DFT results

r2SCAN meta-GGA predicts that bromellite (beryllia) (applied [11-20]–[0001] shear of +5.4%) has a mean NN distance of 1.630 Å, a shortest Be–neighbor distance in the first coordination shell of 1.630 Å and a distance from beryllium to the furthest atom in its first coordination sphere of 1.663 Å.

r2SCAN meta-GGA gives HfMnAuRh (F-43m, no. 216) (fixed HfMnRuRh cell) a mean NN distance of 2.717 Å and an average distance from the Au site to its 8 nearest neighbors of 2.717 Å.

DFT (PBEsol) predicts that Ba3Ca (I4/mmm, no. 139) (fixed Ba3Sr cell) has a mean NN distance of 4.324 Å and an average distance from the Ca site to its 12 nearest neighbors of 4.324 Å.

DFT (PBEsol) predicts that FeNbF6 (Fm-3m, no. 225) (+1% biaxial strain in (001), no Poisson relaxation) has a mean NN distance of 1.978 Å, a shortest Fe–neighbor distance in the first coordination shell of 2.025 Å and a distance from iron to the furthest atom in its first coordination sphere of 2.061 Å.

r2SCAN meta-GGA gives Ti2GaN (R-3m, no. 166) (applied [1-100]–[0001] shear of +2.25%) a mean NN distance of 2.238 Å, a shortest N–neighbor distance in the first coordination shell of 2.070 Å and a distance from nitrogen to the furthest atom in its first coordination sphere of 2.083 Å.

r2SCAN meta-GGA gives CaSn2Se3 (Immm, no. 71) (applied [001]–[010] shear of +0.75%) (remark: doubtful: the cell may not be fully relaxed) a mean NN distance of 2.986 Å, a shortest Se–neighbor distance in the first coordination shell of 2.977 Å and a distance from selenium to the furthest atom in its first coordination sphere of 3.052 Å.

r2SCAN meta-GGA gives Al3AsSb2 (P3m1, no. 156) (-2.4% biaxial strain in (0001), no Poisson relaxation) a mean NN distance of 2.529 Å, a shortest Sb–neighbor distance in the first coordination shell of 2.592 Å and a distance from antimony to the furthest atom in its first coordination sphere of 2.644 Å.

r2SCAN meta-GGA predicts that Y6C3Se2S (C2/m, no. 12) (+1.5% biaxial strain in (001), no Poisson relaxation) has a mean NN distance of 2.645 Å, a shortest Se–neighbor distance in the first coordination shell of 2.925 Å and a distance from selenium to the furthest atom in its first coordination sphere of 2.931 Å.

r2SCAN meta-GGA gives Ti5MoN6 (P-62m) (on the lattice of W5MoN6) a mean NN distance of 2.188 Å and an average distance from the Ti site to its 6 nearest neighbors of 2.191 Å.

rVV10 predicts that GdHAt2 (P63/mmc, no. 194) (fixed LuHAt2 cell) has a mean NN distance of 2.785 Å and an average distance from the Gd site to its 3 nearest neighbors of 2.321 Å.

r2SCAN meta-GGA gives AuBiOTe (P4/nmm, no. 129) (fixed AgBiOTe cell) a mean NN distance of 2.639 Å and an average distance from the Au site to its 8 nearest neighbors of 2.905 Å.

r2SCAN meta-GGA predicts that RuTiAl (I4mm, no. 107) (applied [110]–[001] shear of +6.75%) has a mean NN distance of 2.526 Å, a shortest Ru–neighbor distance in the first coordination shell of 2.521 Å and a distance from ruthenium to the furthest atom in its first coordination sphere of 2.704 Å.

DFT (PBEsol) predicts that Ti7Ge (Pm-3, no. 200) (fixed V7Ge cell) has a mean NN distance of 2.391 Å and an average Ti-site bond length (first coordination sphere) of 2.723 Å.

r2SCAN meta-GGA gives K2ZnGeO4 (I-4) (on the lattice of K2CdGeO4) a mean NN distance of 2.082 Å and an average distance from the Zn site to its 4 nearest neighbors of 1.997 Å.

r2SCAN meta-GGA predicts that Zr6RhNi (Pm-3, no. 200) (fixed Nb6RhNi cell) has a mean NN distance of 2.595 Å and an average distance from the Zr site to its 14 nearest neighbors of 2.970 Å.

r2SCAN meta-GGA gives SrCaIr2Fe2Si4 (C222) (on the lattice of SrCaIr2Fe2Ge4) a mean NN distance of 2.529 Å and an average Si-site bond length (first coordination sphere) of 2.426 Å.

r2SCAN+D3(BJ) predicts that Se2S (C2, no. 5) (+2.4% biaxial strain in (010), no Poisson relaxation) has a mean NN distance of 2.235 Å, a shortest Se–neighbor distance in the first coordination shell of 2.235 Å and a distance from selenium to the furthest atom in its first coordination sphere of 2.393 Å.

r2SCAN meta-GGA predicts that AgAl4 (R-3m, no. 166) (+2% [11-20] uniaxial strain, lateral dimensions fixed) has a mean NN distance of 2.805 Å, a shortest Ag–neighbor distance in the first coordination shell of 2.810 Å and a distance from silver to the furthest atom in its first coordination sphere of 2.931 Å.

r2SCAN+rVV10 predicts that BN (boron nitride) (Fmm2, no. 42) (applied [001]–[010] shear of +3.6%) has a mean NN distance of 1.443 Å, a shortest B–neighbor distance in the first coordination shell of 1.443 Å and a distance from boron to the furthest atom in its first coordination sphere of 1.444 Å.

DFT (PBEsol) predicts that InBi (indium bismuthide) (P4/nmm, no. 129) (applied [100]–[001] shear of +0.75%) has a mean NN distance of 3.124 Å, a shortest In–neighbor distance in the first coordination shell of 3.124 Å and a distance from indium to the furthest atom in its first coordination sphere of 3.830 Å.

r2SCAN meta-GGA predicts that TiIr3 (Pm-3m, no. 221) (fixed TiNi3 cell) has a mean NN distance of 2.526 Å and an average distance from the Ir site to its 12 nearest neighbors of 2.526 Å.

DFT (PBEsol) predicts that chalcopyrite CuBS2 (+4.5% [001] uniaxial strain, lateral dimensions fixed) has a mean NN distance of 2.044 Å, a shortest B–neighbor distance in the first coordination shell of 1.970 Å and a distance from boron to the furthest atom in its first coordination sphere of 1.970 Å.

r2SCAN meta-GGA gives Li2CdZnAs2 (R3m) (on the lattice of Li2CdZnP2) a mean NN distance of 2.517 Å and an average distance from the As site to its 8 nearest neighbors of 2.560 Å.

r2SCAN meta-GGA predicts that AgNb2B6 (P6/mmm, no. 191) (fixed MgNb2B6 cell) has a mean NN distance of 1.976 Å and an average distance from the Ag site to its 12 nearest neighbors of 2.456 Å.